Simulation summary

At the r2SCAN-D4/SMD//B3LYP-D4 with 12 explicit outer waters level, the ligand substitution [Y(H2O)8]³⁺ + HPO4²⁻ → [Y(HPO4)(H2O)7]⁺ + H2O in water (ligand, in any protonation state: phosphate) (remark: the same calculation in ωB97M-V/SMD missed its lab check; the method's mean absolute error on like measurements is 1.9 log units) shows a log stability constant (log₁₀ K) at 25 °C of 8.6.